Calculated properties

Q: What does PBEsol give for Zr3Se2S in R32?
A: The volume is 18.7 Å³ per atom.